Compound; System; Method; Remark; Result
reaction cyclo[CH(SiH)CHCHCHCH]* → cyclo[CH(Si)CHCHCHCH]* + H* on Si-terminated CoSi2(111); -; harmonic transition-state theory on optB88-vdW//rev-vdW-DF2; the same calculation in rev-vdW-DF2 missed its lab check on barriers; "log10 of the rate constant of the forward reaction in s⁻¹ at 200 °C 3.3; log10 of the rate constant of the forward reaction in s⁻¹ at 300 °C 4.9; log10 of the rate constant of the forward reaction in s⁻¹ at 400 °C 6.1; log10 of the reverse rate constant in s⁻¹ at 300 °C, per site at unit coverages 4.8"
reaction Ti(CH3CH(CH3)O)* + H* → Ti* + CH3CH(CH3)OH* on Si-terminated C49-TiSi2(021) (axes a < c < b); -; harmonic transition-state theory on optB88-vdW//rev-vdW-DF2; "the same calculation in rev-vdW-DF2 missed its lab check on barriers; only an estimate, as no saddle converged"; "log10 of the site-normalized forward rate constant in s⁻¹ at unit coverages, 200 °C -12.0; log10 of the site-normalized forward rate constant in s⁻¹ at unit coverages, 300 °C -7.7; log10 of the site-normalized forward rate constant in s⁻¹ at unit coverages, 400 °C -4.6; log10 of the reverse rate constant in s⁻¹ at 300 °C, per site at unit coverages 10.5"
Ir(CH2CHCH2)(CO)(ads) → Ir(CH2CHCH2)(ads) + CO(ads) on mixed-terminated (Al/Ir) IrAl(110); -; harmonic transition-state theory on optB88-vdW//rev-vdW-DF2; the same calculation in rev-vdW-DF2 missed its lab check on barriers; "log10 of the rate constant of the forward reaction in s⁻¹ at 200 °C 6.4; log10 of the rate constant of the forward reaction in s⁻¹ at 300 °C 7.5; log10 of the rate constant of the forward reaction in s⁻¹ at 400 °C 8.2; log10 of the reverse rate constant in s⁻¹ at 300 °C, per site at unit coverages 7.2"
scission of surface-bound CCO into surface-bound CO and a carbon adatom on Ru(0001); -; harmonic transition-state theory on rev-vdW-DF2; this method missed its lab check on barriers; "log10 of the rate constant of the forward reaction in s⁻¹ at 200 °C 9.0; log10 of the rate constant of the forward reaction in s⁻¹ at 300 °C 9.6; log10 of the rate constant of the forward reaction in s⁻¹ at 400 °C 10.0; log10 of the reverse rate constant in s⁻¹ at 300 °C, per site at unit coverages 3.7"
step Sc(N(CH3)2)* → Sc* + N(CH3)2* on the Al/Sc-terminated Al3Sc(111) surface; -; harmonic transition-state theory on RPBE//rev-vdW-DF2; -; "log10 of the rate constant of the forward reaction in s⁻¹ at 200 °C 0.2; log10 of the rate constant of the forward reaction in s⁻¹ at 300 °C 2.5; log10 of the rate constant of the forward reaction in s⁻¹ at 400 °C 4.1; log10 of the reverse rate constant in s⁻¹ at 300 °C, per site at unit coverages 10.7"
Al(C2H5)Br(ads) → AlBr(ads) + C2H5(ads) on γ-TiAl(110) with Al termination; -; harmonic transition-state theory on optB88-vdW//rev-vdW-DF2; the same calculation in rev-vdW-DF2 missed its lab check on barriers; "log10 of the rate constant of the forward reaction in s⁻¹ at 200 °C 8.0; log10 of the rate constant of the forward reaction in s⁻¹ at 300 °C 8.7; log10 of the rate constant of the forward reaction in s⁻¹ at 400 °C 9.2; log10 of the reverse rate constant in s⁻¹ at 300 °C, per site at unit coverages 11.4"
the reaction CH2C(CH)CH* → CH2C(C)CH* + H* on Ru/Si-terminated CsCl-type RuSi(110); -; harmonic transition-state theory on optB88-vdW//rev-vdW-DF2; the same calculation in rev-vdW-DF2 missed its lab check on barriers; "log10 of the rate constant of the forward reaction in s⁻¹ at 200 °C 7.4; log10 of the rate constant of the forward reaction in s⁻¹ at 300 °C 8.4; log10 of the rate constant of the forward reaction in s⁻¹ at 400 °C 9.1; log10 of the reverse rate constant in s⁻¹ at 300 °C, per site at unit coverages 10.5"
TiHN* → TiN* + H* on the N/Ti-terminated TiN(100) surface; -; harmonic transition-state theory on optB88-vdW//rev-vdW-DF2; the same calculation in rev-vdW-DF2 missed its lab check on barriers; "log10 of the rate constant of the forward reaction in s⁻¹ at 200 °C -0.8; log10 of the rate constant of the forward reaction in s⁻¹ at 300 °C 1.7; log10 of the rate constant of the forward reaction in s⁻¹ at 400 °C 3.4; log10 of the reverse rate constant in s⁻¹ at 300 °C, per site at unit coverages 9.8"
reaction Ni(Cp)* → Ni* + (Cp)* on Ni/Si-terminated NiSi(111); -; harmonic transition-state theory on rev-vdW-DF2; this method missed its lab check on barriers; "log10 of the rate constant of the forward reaction in s⁻¹ at 200 °C 1.6; log10 of the rate constant of the forward reaction in s⁻¹ at 300 °C 3.6; log10 of the rate constant of the forward reaction in s⁻¹ at 400 °C 4.9; log10 of the reverse rate constant in s⁻¹ at 300 °C, per site at unit coverages 2.3"
bond scission of adsorbed NHN that gives NH* and N* on rhodium (211); -; harmonic transition-state theory on optB88-vdW//rev-vdW-DF2; the same calculation in rev-vdW-DF2 missed its lab check on barriers; "log10 of the rate constant of the forward reaction in s⁻¹ at 200 °C 8.6; log10 of the rate constant of the forward reaction in s⁻¹ at 300 °C 9.4; log10 of the rate constant of the forward reaction in s⁻¹ at 400 °C 10.0; log10 of the reverse rate constant in s⁻¹ at 300 °C, per site at unit coverages 0.8"
the reaction Ir(CH2CCH2)* → Ir* + CH2CCH2* on Ir(211); -; harmonic transition-state theory on optB88-vdW//rev-vdW-DF2; the same calculation in rev-vdW-DF2 missed its lab check on barriers; "log10 of the rate constant of the forward reaction in s⁻¹ at 200 °C 3.9; log10 of the rate constant of the forward reaction in s⁻¹ at 300 °C 5.5; log10 of the rate constant of the forward reaction in s⁻¹ at 400 °C 6.6; log10 of the reverse rate constant in s⁻¹ at 300 °C, per site at unit coverages 6.8"
splitting of chemisorbed SiIN(CH3)2 into adsorbed SiN(CH3)2 and an iodine adatom on Si-terminated TaSi2(10-12); -; harmonic transition-state theory on optB88-vdW//rev-vdW-DF2; the same calculation in rev-vdW-DF2 missed its lab check on barriers; "log10 of the rate constant of the forward reaction in s⁻¹ at 200 °C 8.1; log10 of the rate constant of the forward reaction in s⁻¹ at 300 °C 9.0; log10 of the rate constant of the forward reaction in s⁻¹ at 400 °C 9.6"
splitting of chemisorbed Al(CH3)I2 into adsorbed Al(CH3)I and an iodine adatom on Al-terminated Al3Ti(110); -; harmonic transition-state theory on rev-vdW-DF2; this method missed its lab check on barriers; "log10 of the rate constant of the forward reaction in s⁻¹ at 200 °C 12.0; log10 of the rate constant of the forward reaction in s⁻¹ at 300 °C 12.0; log10 of the rate constant of the forward reaction in s⁻¹ at 400 °C 12.1; log10 of the reverse rate constant in s⁻¹ at 300 °C, per site at unit coverages 12.1; log10 of the probability of reaction per surface impingement from the gas at 300 °C 0.0"
dissociation of adsorbed CHOH into adsorbed COH and H on the Al/Co-terminated CoAl(110) surface; -; harmonic transition-state theory on optB88-vdW//rev-vdW-DF2; "the same calculation in rev-vdW-DF2 missed its lab check on barriers; no saddle, as the path falls straight to the products"; "log10 of the rate constant of the forward reaction in s⁻¹ at 200 °C 13.0; log10 of the rate constant of the forward reaction in s⁻¹ at 300 °C 13.1; log10 of the rate constant of the forward reaction in s⁻¹ at 400 °C 13.1; log10 of the reverse rate constant in s⁻¹ at 300 °C, per site at unit coverages 4.1"
splitting of adsorbed cyclo[CH(SiCl3)CHCHCHCH] into adsorbed Cp and adsorbed SiCl3 on the Si-terminated (110) facet of Mo3Si; -; harmonic transition-state theory on rev-vdW-DF2; this method missed its lab check on barriers; "log10 of the rate constant of the forward reaction in s⁻¹ at 200 °C 8.3; log10 of the rate constant of the forward reaction in s⁻¹ at 300 °C 9.1; log10 of the rate constant of the forward reaction in s⁻¹ at 400 °C 9.7; log10 of the reverse rate constant in s⁻¹ at 300 °C, per site at unit coverages -1.8; log10 of the probability of reaction per surface impingement from the gas at 300 °C -2.4"
the reaction Al(CH3CH(CH2)CH3)Br2* → Al(CH3CH(CH2)CH3)Br* + Br* on Al-terminated Al3Ta(110); -; harmonic transition-state theory on RPBE//rev-vdW-DF2; -; "log10 of the rate constant of the forward reaction in s⁻¹ at 200 °C 9.9; log10 of the rate constant of the forward reaction in s⁻¹ at 300 °C 10.4; log10 of the rate constant of the forward reaction in s⁻¹ at 400 °C 10.7; log10 of the reverse rate constant in s⁻¹ at 300 °C, per site at unit coverages 11.0; log10 of the probability of reaction per surface impingement from the gas at 300 °C -0.2"
splitting of P(CH3)3* into co-products P(CH3)2* and CH3* on the (111) face of copper; -; harmonic transition-state theory on optB88-vdW//rev-vdW-DF2; the same calculation in rev-vdW-DF2 missed its lab check on barriers; "log10 of the rate constant of the forward reaction in s⁻¹ at 200 °C -4.9; log10 of the rate constant of the forward reaction in s⁻¹ at 300 °C -1.8; log10 of the rate constant of the forward reaction in s⁻¹ at 400 °C 0.4; log10 of the reverse rate constant in s⁻¹ at 300 °C, per site at unit coverages 5.4; log10 of the probability of reaction per surface impingement from the gas at 300 °C -5.6"
bond scission in MoO2(NH2)Br* to give MoO2Br* and NH2* on a β-Mo2N(001) slab terminated by Mo and N atoms; -; harmonic transition-state theory on rev-vdW-DF2; this method missed its lab check on barriers; "log10 of the rate constant of the forward reaction in s⁻¹ at 200 °C 3.7; log10 of the rate constant of the forward reaction in s⁻¹ at 300 °C 5.4; log10 of the rate constant of the forward reaction in s⁻¹ at 400 °C 6.6; log10 of the reverse rate constant in s⁻¹ at 300 °C, per site at unit coverages 11.6"
splitting of chemisorbed CH3CH2CH2 into adsorbed CH3CH2CH and a hydrogen adatom on Si-terminated NiSi2(111); -; harmonic transition-state theory on rev-vdW-DF2; this method missed its lab check on barriers; "log10 of the rate constant of the forward reaction in s⁻¹ at 200 °C -4.8; log10 of the rate constant of the forward reaction in s⁻¹ at 300 °C -1.8; log10 of the rate constant of the forward reaction in s⁻¹ at 400 °C 0.3; log10 of the reverse rate constant in s⁻¹ at 300 °C, per site at unit coverages 6.5"
reaction Al(Me-amd)(CH3)2* → Al(CH3)2* + Me-amd* on Ni(111); Me-amd: N,N'-dimethylacetamidinate; harmonic transition-state theory on rev-vdW-DF2; this method missed its lab check on barriers; "log10 of the rate constant of the forward reaction in s⁻¹ at 200 °C 9.5; log10 of the rate constant of the forward reaction in s⁻¹ at 300 °C 10.2; log10 of the rate constant of the forward reaction in s⁻¹ at 400 °C 10.6; log10 of the reverse rate constant in s⁻¹ at 300 °C, per site at unit coverages 10.3; log10 of the probability of reaction per surface impingement from the gas at 300 °C 0.0"
reaction Mo(acac)* → Mo* + acac* on Mo(321); acac: acetylacetonate; harmonic transition-state theory on optB88-vdW//rev-vdW-DF2; the same calculation in rev-vdW-DF2 missed its lab check on barriers; "log10 of the rate constant of the forward reaction in s⁻¹ at 200 °C 9.1; log10 of the rate constant of the forward reaction in s⁻¹ at 300 °C 9.9; log10 of the rate constant of the forward reaction in s⁻¹ at 400 °C 10.4; log10 of the reverse rate constant in s⁻¹ at 300 °C, per site at unit coverages 9.8"
reaction Al(C2H5)2(Cp)* → Al(C2H5)(Cp)* + C2H5* on Al-terminated RuAl(100); -; harmonic transition-state theory on optB88-vdW//rev-vdW-DF2; the same calculation in rev-vdW-DF2 missed its lab check on barriers; "log10 of the rate constant of the forward reaction in s⁻¹ at 200 °C 4.3; log10 of the rate constant of the forward reaction in s⁻¹ at 300 °C 5.8; log10 of the rate constant of the forward reaction in s⁻¹ at 400 °C 6.9; log10 of the reverse rate constant in s⁻¹ at 300 °C, per site at unit coverages 6.1; log10 of the probability of reaction per surface impingement from the gas at 300 °C 0.0"
reaction W((CH3)3CN)2(N(CH3)2)2* → W((CH3)3CN)2(CH3NCH2)(N(CH3)2)* + H* on Si-terminated tetragonal WSi2(112); -; harmonic transition-state theory on RPBE//rev-vdW-DF2; -; "log10 of the rate constant of the forward reaction in s⁻¹ at 200 °C -5.4; log10 of the rate constant of the forward reaction in s⁻¹ at 300 °C -2.1; log10 of the rate constant of the forward reaction in s⁻¹ at 400 °C 0.2; log10 of the reverse rate constant in s⁻¹ at 300 °C, per site at unit coverages -2.8; log10 of the probability of reaction per surface impingement from the gas at 300 °C -25.9"
loss of one H atom from adsorbed C2H5 to the surface, forming CH3CH* and H*, on Si-terminated MoSi2(112) in the tetragonal phase; -; harmonic transition-state theory on rev-vdW-DF2; "this method missed its lab check on barriers; the barrier may be too low, as DFT didn't follow the whole path"; "log10 of the rate constant of the forward reaction in s⁻¹ at 200 °C -1.7; log10 of the rate constant of the forward reaction in s⁻¹ at 300 °C 0.8; log10 of the rate constant of the forward reaction in s⁻¹ at 400 °C 2.5; log10 of the reverse rate constant in s⁻¹ at 300 °C, per site at unit coverages 4.1"